Calculated properties

Calculations on a Ge dopant on a Zr site complexed with a Mg dopant on a Zr site in monoclinic ZrO2 (charge -1, spin 1/2, about C1 symmetry, nucleus: Zr with 7 O at 2.01 to 2.33 Å, 2.16 Å from the atom with the most spin) with PBEsol on HSE06 geometries (remark: this charge is never the stable one) yield a C_Q(⁹¹Zr) of -38.4 MHz and a Voronoi spin population of the atom of -0.012 electrons.